First-principles data

Task: estimate the PBEsol with a finer k-mesh on r²SCAN+rVV10 geometries result for a ferroelectric orthorhombic (Pca2_1) ZrO₂ (001) film sandwiched between short-circuited LaO-terminated LaNiO₃(001) electrodes (8 cation monolayers, strained cubic perovskite LaNiO₃ fitted to the film, sharp single-domain model, polarization zero in cubic fluorite) (remark: the same calculation in r2SCAN+rVV10 missed its lab check; the electrode is strained by up to 5.7%; an electrode reconstructed; includes any change in the interface's bonding).
Answer: switching-induced shift of the electron injection barrier (P away from minus toward the electrode) 0.34 eV

Task: estimate the PBEsol on r²SCAN+rVV10 geometries result for an MFM capacitor at V = 0 (film: Pca21 Hf₀.₅Zr₀.₅O₂ (001), both electrodes: RuO₂ (100) with O termination) (8 cation planes thick, ordered alloy, rutile RuO2 strained to fit the film, abrupt single-domain model, polarization counted from cubic fluorite, with 1/2 O removed and 1/2 N added for each outermost cation at its top interface, at the top electrode) (remark: the same calculation in r2SCAN+rVV10 missed its lab check; an electrode reconstructed; sensitive to spin; includes any change in the interface's bonding).
Answer: switching-induced shift of the electron injection barrier (P away from minus toward the electrode) 0.87 eV

Task: estimate the RPBE on r²SCAN+rVV10 geometries result for a shorted capacitor of polar (Pca21) HfO2 (001) between V(110) electrodes (8 cation planes thick, bcc V strained to fit the film, abrupt single-domain model, polarization counted from cubic fluorite) (remark: the same calculation in r2SCAN+rVV10 missed its lab check; includes any change in the interface's bonding).
Answer: switching-induced shift of the electron injection barrier (P away from minus toward the electrode) 0.25 eV

Task: estimate the TASK on r²SCAN+rVV10 geometries result for a shorted capacitor of wurtzite Al0.67Sc0.33N (0001) between Mo(110) electrodes (8 cation planes thick, ordered alloy with zigzag chains of the rarer cation, bcc Mo strained to fit the film, single domain, with 1/3 F added for each outermost cation at its top interface, at the bottom electrode) (remark: the same calculation in r2SCAN+rVV10 missed its lab check; an interface reacted; includes any change in the interface's bonding).
Answer: switching-induced shift of the electron injection barrier (P away from minus toward the electrode) -0.41 eV

Q: What does r²SCAN+rVV10 give for a short-circuited Mo(110)/ZrO₂(001)/Mo(110) capacitor with a polar Pca2_1 film (8 cation planes thick, bcc Mo strained to fit the film, abrupt single-domain model, polarization counted from cubic fluorite, with 1/2 F added for each outermost cation at its top interface, at the bottom electrode) (remark: this method missed its lab check; includes any change in the interface's bonding)?
A: The switching-induced shift of the electron injection barrier (P away from minus toward the electrode) is 0.00 eV and the effective screening length λ_eff is 0.000 Å.

Task: estimate the RPBE on r²SCAN+rVV10 geometries result for (0001)-oriented wurtzite Al₀.₆₇Sc₀.₃₃N between shorted (110)-oriented tungsten electrodes (8 cation planes thick, ordered alloy with zigzag chains of the rarer cation, bcc W strained to fit the film, abrupt single-domain model, with 1 N added for each outermost cation at its top interface, at the top electrode) (remark: the same calculation in r2SCAN+rVV10 missed its lab check; an electrode reconstructed; includes any change in the interface's bonding).
Answer: switching-induced shift of the electron injection barrier (P away from minus toward the electrode) 0.42 eV

Task: estimate the PBEsol with a finer k-mesh on r²SCAN+rVV10 geometries result for a metal-ferroelectric-metal stack of (001)-oriented P4mm PbZr₀.₅Ti₀.₅O₃ and Au(001) electrodes at zero bias (16 cation planes thick, ending in (Zr,Ti)O2 below and PbO above, ordered alloy, fcc Au strained to fit the film, abrupt single-domain model, at the top electrode) (remark: the same calculation in r2SCAN+rVV10 missed its lab check; sensitive to the k-mesh; includes any change in the interface's bonding).
Answer: switching-induced shift of the electron injection barrier (P away from minus toward the electrode) 1.27 eV

Task: estimate the PBEsol with a finer k-mesh on r²SCAN+rVV10 geometries result for a wurtzite Al₀.₈₆B₀.₁₄N(0001) capacitor with N-terminated WN(0001) electrodes under short-circuit boundary conditions (8 cation layers thick, ordered alloy with zigzag minority-cation chains, NiAs-type WN strained to match the film, abrupt interfaces, single domain) (remark: the same calculation in r2SCAN+rVV10 missed its lab check; the electrode is strained by up to 5.5%; an electrode reconstructed; includes any change in the interface's bonding).
Answer: switching-induced shift of the electron injection barrier (P away from minus toward the electrode) -0.45 eV

Q: What does PBEsol on r²SCAN+rVV10 geometries give for a short-circuited Mo(110)/Hf₀.₅Zr₀.₅O₂(001)/Mo(110) capacitor with a polar Pca2_1 film (8 cation planes thick, ordered alloy, bcc Mo strained to fit the film, abrupt single-domain model, polarization counted from cubic fluorite, with 1/2 N added for each outermost cation at its top interface, at the bottom electrode) (remark: the same calculation in r2SCAN+rVV10 missed its lab check; includes any change in the interface's bonding)?
A: The switching-induced shift of the electron injection barrier (P away from minus toward the electrode) is -0.04 eV.

Q: What does TASK on r²SCAN+rVV10 geometries give for a short-circuited W(110)/ZrO₂(001)/W(110) capacitor with a polar Pca2_1 film (8 cation planes thick, bcc W strained to fit the film, abrupt single-domain model, polarization counted from cubic fluorite, with 1/2 O removed and 1/2 F added for each outermost cation at its top interface, at the top electrode) (remark: the same calculation in r2SCAN+rVV10 missed its lab check; includes any change in the interface's bonding)?
A: The switching-induced shift of the electron injection barrier (P away from minus toward the electrode) is -0.17 eV.

Q: What does RPBE on r²SCAN+rVV10 geometries give for a short-circuited W(110)/Hf₀.₅Zr₀.₅O₂(001)/W(110) capacitor with a polar Pca2_1 film (8 cation planes thick, ordered alloy, bcc W strained to fit the film, single domain, polarization counted from cubic fluorite, with Sn in place of all the outermost cations at its top interface, at the bottom electrode) (remark: the same calculation in r2SCAN+rVV10 missed its lab check; an interface reacted; includes any change in the interface's bonding)?
A: The switching-induced shift of the electron injection barrier (P away from minus toward the electrode) is -0.28 eV.

Task: estimate the r²SCAN+rVV10 result for a shorted capacitor of polar (Pca21) Hf0.5Zr0.5O2 (001) between Ir(110) electrodes (8 cation planes thick, ordered alloy, fcc Ir strained to fit the film, abrupt single-domain model, polarization counted from cubic fluorite) (remark: this method missed its lab check; includes any change in the interface's bonding).
Answer: switching-induced shift of the electron injection barrier (P away from minus toward the electrode) -0.36 eV and effective screening length λ_eff -0.027 Å

Q: What does r²SCAN+rVV10 give for a shorted capacitor of wurtzite Al0.67Sc0.33N (0001) between Ti-ended TiN(111) electrodes (8 cation planes thick, ordered alloy with zigzag chains of the rarer cation, rock-salt TiN strained to fit the film, abrupt single-domain model, with Pt in place of the metal of the electrode's first plane at its top interface, at the top electrode) (remark: this method missed its lab check; the electrode is strained by up to 5.6%; an electrode reconstructed; includes any change in the interface's bonding)?
A: The switching-induced shift of the electron injection barrier (P away from minus toward the electrode) is -0.64 eV and the effective screening length λ_eff is -0.025 Å.

Q: What does LDA on r²SCAN+rVV10 geometries give for a Pca2_1 Hf₀.₅Zr₀.₅O₂(111) ferroelectric capacitor with Pt(111) electrodes under short-circuit boundary conditions (6 cation planes thick, ordered alloy, fcc Pt strained to fit the film, abrupt single-domain model, polarization counted from cubic fluorite, with 1/2 O removed and 1/2 N added for each outermost cation at its top interface, at the bottom electrode) (remark: the same calculation in r2SCAN+rVV10 missed its lab check; an electrode reconstructed; includes any change in the interface's bonding)?
A: The switching-induced shift of the electron injection barrier (P away from minus toward the electrode) is 0.06 eV.

Q: What does LDA on r²SCAN+rVV10 geometries give for a short-circuited Co(0001)/HfO₂(111)/Co(0001) capacitor with a polar Pca2_1 film (t = 6 cation layers, hcp Co strained to film, monodomain, abrupt interfaces, P = 0 for cubic fluorite) (remark: the same calculation in r2SCAN+rVV10 missed its lab check; an electrode reconstructed; includes any change in the interface's bonding)?
A: The switching-induced shift of the electron injection barrier (P away from minus toward the electrode) is -0.08 eV.

Q: What does PBEsol with a finer k-mesh on r²SCAN+rVV10 geometries give for a short-circuited W(110)/HfO₂(001)/W(110) capacitor with a polar Pca2_1 film (film thickness 10 cation planes, BCC W electrodes strained to the film, sharp interfaces, single domain, cubic fluorite reference for P) (remark: the same calculation in r2SCAN+rVV10 missed its lab check; includes any change in the interface's bonding)?
A: The switching-induced shift of the electron injection barrier (P away from minus toward the electrode) is -0.45 eV.